{"compound": "rhombohedral GaCrF6", "space_group": "R-3, no. 148", "system": "temperature: 300, mass of: Ga, mass: 27.0", "method": "Boltzmann equation in the hybrid HSE06, with Ga's mass set to 27", "remark": "without scattering by spins", "⟨κ_l⟩ (300 K, BTE, HSE06, one element assigned a different mass) [W/(m K)]": 9.77, "phonon thermal conductivity κ_ph in the best heat-conducting direction at 300 K from HSE06 Boltzmann transport, with the mass of one atomic species altered [W/(m K)]": 12.59, "lattice thermal conductivity along the least conductive direction at 300 K (BTE, HSE06, atomic mass of one element changed) [W/(m K)]": 8.37, "ratio of maximum to minimum directional lattice thermal conductivity at 300 K from the Boltzmann transport equation with HSE06 and a modified atomic mass for one element": 1.50, "average isotopically pure lattice thermal conductivity at 300 K (BTE, HSE06, atomic mass of one element changed) [W/(m K)]": 9.79, "κ_lat(300 K) along the a axis from the BTE with HSE06 force constants and mass substitution on one element [W/(m K)]": 8.37}
{"compound": "MgAl2SiP4", "space_group": "Pmn21", "system": "temperature: 300, grain: 20, mass of: Al, mass: 89.0", "method": "Boltzmann equation in the hybrid HSE06, with Al's mass set to 89", "⟨κ_l⟩ (300 K, BTE, HSE06, one element assigned a different mass) [W/(m K)]": 27.35, "phonon thermal conductivity κ_ph in the best heat-conducting direction at 300 K from HSE06 Boltzmann transport, with the mass of one atomic species altered [W/(m K)]": 29.44, "lattice thermal conductivity along the least conductive direction at 300 K (BTE, HSE06, atomic mass of one element changed) [W/(m K)]": 26.05, "ratio of maximum to minimum directional lattice thermal conductivity at 300 K from the Boltzmann transport equation with HSE06 and a modified atomic mass for one element": 1.13, "average isotopically pure lattice thermal conductivity at 300 K (BTE, HSE06, atomic mass of one element changed) [W/(m K)]": 27.49, "HSE06-BTE average phonon linewidth normalized by frequency at 300 K with mass substitution on one element [%]": 0.61}
{"compound": "Sr2AlVO6", "space_group": "Fm-3m", "system": "temperature: 300, grain: 20, mass of: Sr, mass: 40.0", "method": "Boltzmann equation in the hybrid HSE06, with Sr's mass set to 40", "⟨κ_l⟩ (300 K, BTE, HSE06, one element assigned a different mass) [W/(m K)]": 8.15, "phonon thermal conductivity κ_ph in the best heat-conducting direction at 300 K from HSE06 Boltzmann transport, with the mass of one atomic species altered [W/(m K)]": 8.15, "lattice thermal conductivity along the least conductive direction at 300 K (BTE, HSE06, atomic mass of one element changed) [W/(m K)]": 8.15, "ratio of maximum to minimum directional lattice thermal conductivity at 300 K from the Boltzmann transport equation with HSE06 and a modified atomic mass for one element": 1.00, "average isotopically pure lattice thermal conductivity at 300 K (BTE, HSE06, atomic mass of one element changed) [W/(m K)]": 8.17, "HSE06-BTE average phonon linewidth normalized by frequency at 300 K with mass substitution on one element [%]": 2.97}
{"compound": "orthorhombic LaWB4", "space_group": "Pbam, no. 55", "system": "temperature: 300, mass of: B, mass: 30.0", "method": "Boltzmann equation in the hybrid HSE06, with B's mass set to 30", "⟨κ_l⟩ (300 K, BTE, HSE06, one element assigned a different mass) [W/(m K)]": 19.70, "phonon thermal conductivity κ_ph in the best heat-conducting direction at 300 K from HSE06 Boltzmann transport, with the mass of one atomic species altered [W/(m K)]": 26.99, "lattice thermal conductivity along the least conductive direction at 300 K (BTE, HSE06, atomic mass of one element changed) [W/(m K)]": 14.62, "ratio of maximum to minimum directional lattice thermal conductivity at 300 K from the Boltzmann transport equation with HSE06 and a modified atomic mass for one element": 1.85, "average isotopically pure lattice thermal conductivity at 300 K (BTE, HSE06, atomic mass of one element changed) [W/(m K)]": 20.50, "HSE06-BTE average phonon linewidth normalized by frequency at 300 K with mass substitution on one element [%]": 0.37}
{"compound": "monoclinic Ag4HgP12", "space_group": "P21/c, no. 14", "system": "temperature: 300, mass of: Hg, mass: 112.4", "method": "Boltzmann equation in the hybrid HSE06, with Hg's mass set to 112.4", "⟨κ_l⟩ (300 K, BTE, HSE06, one element assigned a different mass) [W/(m K)]": 0.95, "phonon thermal conductivity κ_ph in the best heat-conducting direction at 300 K from HSE06 Boltzmann transport, with the mass of one atomic species altered [W/(m K)]": 1.03, "lattice thermal conductivity along the least conductive direction at 300 K (BTE, HSE06, atomic mass of one element changed) [W/(m K)]": 0.80, "ratio of maximum to minimum directional lattice thermal conductivity at 300 K from the Boltzmann transport equation with HSE06 and a modified atomic mass for one element": 1.29, "average isotopically pure lattice thermal conductivity at 300 K (BTE, HSE06, atomic mass of one element changed) [W/(m K)]": 0.95, "HSE06-BTE average phonon linewidth normalized by frequency at 300 K with mass substitution on one element [%]": 3.30}
{"compound": "orthorhombic VO", "space_group": "Pmmn, no. 59", "system": "temperature: 300, mass of: V, mass: 24.3", "method": "Boltzmann equation in the hybrid HSE06, with V's mass set to 24.3", "remark": "without scattering by spins", "⟨κ_l⟩ (300 K, BTE, HSE06, one element assigned a different mass) [W/(m K)]": 94.73, "phonon thermal conductivity κ_ph in the best heat-conducting direction at 300 K from HSE06 Boltzmann transport, with the mass of one atomic species altered [W/(m K)]": 116.66, "lattice thermal conductivity along the least conductive direction at 300 K (BTE, HSE06, atomic mass of one element changed) [W/(m K)]": 78.53, "ratio of maximum to minimum directional lattice thermal conductivity at 300 K from the Boltzmann transport equation with HSE06 and a modified atomic mass for one element": 1.49, "average isotopically pure lattice thermal conductivity at 300 K (BTE, HSE06, atomic mass of one element changed) [W/(m K)]": 95.00, "κ_lat(300 K) along the a axis from the BTE with HSE06 force constants and mass substitution on one element [W/(m K)]": 116.66}
{"compound": "triclinic AgGaSi2AsP3", "space_group": "P1, no. 1", "system": "temperature: 300, grain: 50, mass of: Si, mass: 72.6", "method": "Boltzmann equation in the hybrid HSE06, with Si's mass set to 72.6", "⟨κ_l⟩ (300 K, BTE, HSE06, one element assigned a different mass) [W/(m K)]": 16.53, "phonon thermal conductivity κ_ph in the best heat-conducting direction at 300 K from HSE06 Boltzmann transport, with the mass of one atomic species altered [W/(m K)]": 17.48, "lattice thermal conductivity along the least conductive direction at 300 K (BTE, HSE06, atomic mass of one element changed) [W/(m K)]": 15.42, "ratio of maximum to minimum directional lattice thermal conductivity at 300 K from the Boltzmann transport equation with HSE06 and a modified atomic mass for one element": 1.13, "average isotopically pure lattice thermal conductivity at 300 K (BTE, HSE06, atomic mass of one element changed) [W/(m K)]": 16.72, "HSE06-BTE average phonon linewidth normalized by frequency at 300 K with mass substitution on one element [%]": 0.70}
{"compound": "Cu2Ta4O11", "space_group": "C2/c", "system": "temperature: 300, mass of: Cu, mass: 7.0", "method": "Boltzmann equation in the hybrid HSE06, with Cu's mass set to 7", "⟨κ_l⟩ (300 K, BTE, HSE06, one element assigned a different mass) [W/(m K)]": 2.96, "average isotopically pure lattice thermal conductivity at 300 K (BTE, HSE06, atomic mass of one element changed) [W/(m K)]": 2.96, "HSE06-BTE average phonon linewidth normalized by frequency at 300 K with mass substitution on one element [%]": 3.06, "κ_C/(κ_P + κ_C) at T = 300 K (phonon BTE, HSE06, mass substitution on one element) [%]": 21.85, "4ph share of the total scattering rate of heat-carrying phonons at 300 K (HSE06 phonon BTE, mass substitution on one element) [%]": 12.4, "MFP above which phonons carry half of the heat at 300 K (HSE06 Boltzmann transport, mass of one element altered) [nm]": 10.0}
{"compound": "rhombohedral Sc3GaZr3O12", "space_group": "R3, no. 146", "system": "temperature: 300, mass of: Sc, mass: 91.2", "method": "Boltzmann equation in the hybrid HSE06, with Sc's mass set to 91.2", "⟨κ_l⟩ (300 K, BTE, HSE06, one element assigned a different mass) [W/(m K)]": 3.41, "phonon thermal conductivity κ_ph in the best heat-conducting direction at 300 K from HSE06 Boltzmann transport, with the mass of one atomic species altered [W/(m K)]": 3.85, "lattice thermal conductivity along the least conductive direction at 300 K (BTE, HSE06, atomic mass of one element changed) [W/(m K)]": 3.19, "ratio of maximum to minimum directional lattice thermal conductivity at 300 K from the Boltzmann transport equation with HSE06 and a modified atomic mass for one element": 1.21, "average isotopically pure lattice thermal conductivity at 300 K (BTE, HSE06, atomic mass of one element changed) [W/(m K)]": 3.41, "HSE06-BTE average phonon linewidth normalized by frequency at 300 K with mass substitution on one element [%]": 3.41}
{"compound": "tetragonal ThMgAsN", "space_group": "P4/nmm, no. 129", "system": "temperature: 300, mass of: Th, mass: 124.0", "method": "Boltzmann equation in the hybrid HSE06, with Th's mass set to 124", "⟨κ_l⟩ (300 K, BTE, HSE06, one element assigned a different mass) [W/(m K)]": 12.01, "phonon thermal conductivity κ_ph in the best heat-conducting direction at 300 K from HSE06 Boltzmann transport, with the mass of one atomic species altered [W/(m K)]": 16.05, "lattice thermal conductivity along the least conductive direction at 300 K (BTE, HSE06, atomic mass of one element changed) [W/(m K)]": 3.95, "ratio of maximum to minimum directional lattice thermal conductivity at 300 K from the Boltzmann transport equation with HSE06 and a modified atomic mass for one element": 4.06, "average isotopically pure lattice thermal conductivity at 300 K (BTE, HSE06, atomic mass of one element changed) [W/(m K)]": 12.23, "HSE06-BTE average phonon linewidth normalized by frequency at 300 K with mass substitution on one element [%]": 1.25}
{"compound": "Zn4SeS3", "space_group": "P-43m", "system": "temperature: 300, mass of: Se, mass: 32.1", "method": "Boltzmann equation in the hybrid HSE06, with Se's mass set to 32.1", "⟨κ_l⟩ (300 K, BTE, HSE06, one element assigned a different mass) [W/(m K)]": 30.17, "phonon thermal conductivity κ_ph in the best heat-conducting direction at 300 K from HSE06 Boltzmann transport, with the mass of one atomic species altered [W/(m K)]": 30.17, "lattice thermal conductivity along the least conductive direction at 300 K (BTE, HSE06, atomic mass of one element changed) [W/(m K)]": 30.17, "ratio of maximum to minimum directional lattice thermal conductivity at 300 K from the Boltzmann transport equation with HSE06 and a modified atomic mass for one element": 1.00, "average isotopically pure lattice thermal conductivity at 300 K (BTE, HSE06, atomic mass of one element changed) [W/(m K)]": 32.55, "HSE06-BTE average phonon linewidth normalized by frequency at 300 K with mass substitution on one element [%]": 1.95}
{"compound": "NaAuS", "space_group": "C2/m", "system": "temperature: 300, mass of: Na, mass: 204.0", "method": "Boltzmann equation in the hybrid HSE06, with Na's mass set to 204", "remark": "relaxed again to an a axis 9% longer than its try's", "⟨κ_l⟩ (300 K, BTE, HSE06, one element assigned a different mass) [W/(m K)]": 0.64, "phonon thermal conductivity κ_ph in the best heat-conducting direction at 300 K from HSE06 Boltzmann transport, with the mass of one atomic species altered [W/(m K)]": 0.88, "lattice thermal conductivity along the least conductive direction at 300 K (BTE, HSE06, atomic mass of one element changed) [W/(m K)]": 0.49, "ratio of maximum to minimum directional lattice thermal conductivity at 300 K from the Boltzmann transport equation with HSE06 and a modified atomic mass for one element": 1.79, "average isotopically pure lattice thermal conductivity at 300 K (BTE, HSE06, atomic mass of one element changed) [W/(m K)]": 0.64, "HSE06-BTE average phonon linewidth normalized by frequency at 300 K with mass substitution on one element [%]": 6.00}
{"compound": "orthorhombic CaV4O11", "space_group": "Cmcm, no. 63", "system": "temperature: 300, mass of: Ca, mass: 112.4", "method": "Boltzmann equation in the hybrid HSE06, with Ca's mass set to 112.4", "⟨κ_l⟩ (300 K, BTE, HSE06, one element assigned a different mass) [W/(m K)]": 1.77, "phonon thermal conductivity κ_ph in the best heat-conducting direction at 300 K from HSE06 Boltzmann transport, with the mass of one atomic species altered [W/(m K)]": 3.35, "lattice thermal conductivity along the least conductive direction at 300 K (BTE, HSE06, atomic mass of one element changed) [W/(m K)]": 0.60, "ratio of maximum to minimum directional lattice thermal conductivity at 300 K from the Boltzmann transport equation with HSE06 and a modified atomic mass for one element": 5.60, "average isotopically pure lattice thermal conductivity at 300 K (BTE, HSE06, atomic mass of one element changed) [W/(m K)]": 1.77, "HSE06-BTE average phonon linewidth normalized by frequency at 300 K with mass substitution on one element [%]": 5.70}
{"compound": "GaAlO3", "space_group": "R-3", "system": "temperature: 300, mass of: Ga, mass: 27.0", "method": "Boltzmann equation in the hybrid HSE06, with Ga's mass set to 27", "⟨κ_l⟩ (300 K, BTE, HSE06, one element assigned a different mass) [W/(m K)]": 23.02, "phonon thermal conductivity κ_ph in the best heat-conducting direction at 300 K from HSE06 Boltzmann transport, with the mass of one atomic species altered [W/(m K)]": 23.15, "lattice thermal conductivity along the least conductive direction at 300 K (BTE, HSE06, atomic mass of one element changed) [W/(m K)]": 22.76, "ratio of maximum to minimum directional lattice thermal conductivity at 300 K from the Boltzmann transport equation with HSE06 and a modified atomic mass for one element": 1.02, "average isotopically pure lattice thermal conductivity at 300 K (BTE, HSE06, atomic mass of one element changed) [W/(m K)]": 23.11, "HSE06-BTE average phonon linewidth normalized by frequency at 300 K with mass substitution on one element [%]": 1.07}
{"compound": "monoclinic Cu3In2CmO6", "space_group": "C2/m, no. 12", "system": "temperature: 300, grain: 50, mass of: Cm, mass: 175.0", "method": "Boltzmann equation in the hybrid HSE06, with Cm's mass set to 175", "remark": "without scattering by spins", "⟨κ_l⟩ (300 K, BTE, HSE06, one element assigned a different mass) [W/(m K)]": 8.77, "phonon thermal conductivity κ_ph in the best heat-conducting direction at 300 K from HSE06 Boltzmann transport, with the mass of one atomic species altered [W/(m K)]": 10.90, "lattice thermal conductivity along the least conductive direction at 300 K (BTE, HSE06, atomic mass of one element changed) [W/(m K)]": 7.62, "ratio of maximum to minimum directional lattice thermal conductivity at 300 K from the Boltzmann transport equation with HSE06 and a modified atomic mass for one element": 1.43, "average isotopically pure lattice thermal conductivity at 300 K (BTE, HSE06, atomic mass of one element changed) [W/(m K)]": 8.84, "κ_lat(300 K) along the a axis from the BTE with HSE06 force constants and mass substitution on one element [W/(m K)]": 7.83}
{"compound": "orthorhombic Pt2TiO6", "space_group": "P21212, no. 18", "system": "temperature: 300, mass of: Pt, mass: 47.9", "method": "Boltzmann equation in the hybrid HSE06, with Pt's mass set to 47.9", "⟨κ_l⟩ (300 K, BTE, HSE06, one element assigned a different mass) [W/(m K)]": 8.09, "phonon thermal conductivity κ_ph in the best heat-conducting direction at 300 K from HSE06 Boltzmann transport, with the mass of one atomic species altered [W/(m K)]": 9.03, "lattice thermal conductivity along the least conductive direction at 300 K (BTE, HSE06, atomic mass of one element changed) [W/(m K)]": 7.42, "ratio of maximum to minimum directional lattice thermal conductivity at 300 K from the Boltzmann transport equation with HSE06 and a modified atomic mass for one element": 1.22, "average isotopically pure lattice thermal conductivity at 300 K (BTE, HSE06, atomic mass of one element changed) [W/(m K)]": 8.13, "HSE06-BTE average phonon linewidth normalized by frequency at 300 K with mass substitution on one element [%]": 2.06}
{"compound": "delafossite CuInO2", "space_group": "R-3m", "system": "temperature: 300, mass of: O, mass: 64.0", "method": "Boltzmann equation in the hybrid HSE06, with O's mass set to 64", "⟨κ_l⟩ (300 K, BTE, HSE06, one element assigned a different mass) [W/(m K)]": 16.84, "phonon thermal conductivity κ_ph in the best heat-conducting direction at 300 K from HSE06 Boltzmann transport, with the mass of one atomic species altered [W/(m K)]": 22.12, "lattice thermal conductivity along the least conductive direction at 300 K (BTE, HSE06, atomic mass of one element changed) [W/(m K)]": 14.20, "ratio of maximum to minimum directional lattice thermal conductivity at 300 K from the Boltzmann transport equation with HSE06 and a modified atomic mass for one element": 1.56, "average isotopically pure lattice thermal conductivity at 300 K (BTE, HSE06, atomic mass of one element changed) [W/(m K)]": 17.01, "HSE06-BTE average phonon linewidth normalized by frequency at 300 K with mass substitution on one element [%]": 1.20}
{"compound": "rhombohedral MgMnO2", "space_group": "R-3m, no. 166", "system": "temperature: 300, grain: 20, mass of: Mn, mass: 24.3", "method": "Boltzmann equation in the hybrid HSE06, with Mn's mass set to 24.3", "remark": "without scattering by spins", "⟨κ_l⟩ (300 K, BTE, HSE06, one element assigned a different mass) [W/(m K)]": 20.32, "phonon thermal conductivity κ_ph in the best heat-conducting direction at 300 K from HSE06 Boltzmann transport, with the mass of one atomic species altered [W/(m K)]": 20.76, "lattice thermal conductivity along the least conductive direction at 300 K (BTE, HSE06, atomic mass of one element changed) [W/(m K)]": 20.10, "ratio of maximum to minimum directional lattice thermal conductivity at 300 K from the Boltzmann transport equation with HSE06 and a modified atomic mass for one element": 1.03, "average isotopically pure lattice thermal conductivity at 300 K (BTE, HSE06, atomic mass of one element changed) [W/(m K)]": 20.79, "κ_lat(300 K) along the a axis from the BTE with HSE06 force constants and mass substitution on one element [W/(m K)]": 20.10}
{"compound": "cubic BaSrAlTaO6", "space_group": "F-43m, no. 216", "system": "temperature: 300, mass of: Ba, mass: 87.6", "method": "Boltzmann equation in the hybrid HSE06, with Ba's mass set to 87.6", "⟨κ_l⟩ (300 K, BTE, HSE06, one element assigned a different mass) [W/(m K)]": 6.38, "phonon thermal conductivity κ_ph in the best heat-conducting direction at 300 K from HSE06 Boltzmann transport, with the mass of one atomic species altered [W/(m K)]": 6.38, "lattice thermal conductivity along the least conductive direction at 300 K (BTE, HSE06, atomic mass of one element changed) [W/(m K)]": 6.38, "ratio of maximum to minimum directional lattice thermal conductivity at 300 K from the Boltzmann transport equation with HSE06 and a modified atomic mass for one element": 1.00, "average isotopically pure lattice thermal conductivity at 300 K (BTE, HSE06, atomic mass of one element changed) [W/(m K)]": 6.39, "HSE06-BTE average phonon linewidth normalized by frequency at 300 K with mass substitution on one element [%]": 1.78}
{"compound": "cubic Be3MoN4", "space_group": "P-43m, no. 215", "system": "temperature: 300, mass of: Mo, mass: 200.0", "method": "Boltzmann equation in the hybrid HSE06, with Mo's mass set to 200", "⟨κ_l⟩ (300 K, BTE, HSE06, one element assigned a different mass) [W/(m K)]": 54.51, "phonon thermal conductivity κ_ph in the best heat-conducting direction at 300 K from HSE06 Boltzmann transport, with the mass of one atomic species altered [W/(m K)]": 54.51, "lattice thermal conductivity along the least conductive direction at 300 K (BTE, HSE06, atomic mass of one element changed) [W/(m K)]": 54.51, "ratio of maximum to minimum directional lattice thermal conductivity at 300 K from the Boltzmann transport equation with HSE06 and a modified atomic mass for one element": 1.00, "average isotopically pure lattice thermal conductivity at 300 K (BTE, HSE06, atomic mass of one element changed) [W/(m K)]": 64.85, "HSE06-BTE average phonon linewidth normalized by frequency at 300 K with mass substitution on one element [%]": 0.44}
{"compound": "manganochromite (MnCr2O4)", "system": "temperature: 300, grain: 20, mass of: Cr, mass: 27.0", "method": "Boltzmann equation in the hybrid HSE06, with Cr's mass set to 27", "remark": "without scattering by spins", "⟨κ_l⟩ (300 K, BTE, HSE06, one element assigned a different mass) [W/(m K)]": 36.03, "phonon thermal conductivity κ_ph in the best heat-conducting direction at 300 K from HSE06 Boltzmann transport, with the mass of one atomic species altered [W/(m K)]": 36.03, "lattice thermal conductivity along the least conductive direction at 300 K (BTE, HSE06, atomic mass of one element changed) [W/(m K)]": 36.03, "ratio of maximum to minimum directional lattice thermal conductivity at 300 K from the Boltzmann transport equation with HSE06 and a modified atomic mass for one element": 1.00, "average isotopically pure lattice thermal conductivity at 300 K (BTE, HSE06, atomic mass of one element changed) [W/(m K)]": 36.25, "κ_lat(300 K) along the a axis from the BTE with HSE06 force constants and mass substitution on one element [W/(m K)]": 36.03}
{"compound": "cubic VFeCoBe", "space_group": "F-43m, no. 216", "system": "temperature: 300, mass of: Be, mass: 4.5", "method": "Boltzmann equation in the hybrid HSE06, with Be's mass set to 4.5", "⟨κ_l⟩ (300 K, BTE, HSE06, one element assigned a different mass) [W/(m K)]": 190.03, "phonon thermal conductivity κ_ph in the best heat-conducting direction at 300 K from HSE06 Boltzmann transport, with the mass of one atomic species altered [W/(m K)]": 190.03, "lattice thermal conductivity along the least conductive direction at 300 K (BTE, HSE06, atomic mass of one element changed) [W/(m K)]": 190.03, "ratio of maximum to minimum directional lattice thermal conductivity at 300 K from the Boltzmann transport equation with HSE06 and a modified atomic mass for one element": 1.00, "average isotopically pure lattice thermal conductivity at 300 K (BTE, HSE06, atomic mass of one element changed) [W/(m K)]": 205.31, "HSE06-BTE average phonon linewidth normalized by frequency at 300 K with mass substitution on one element [%]": 0.10}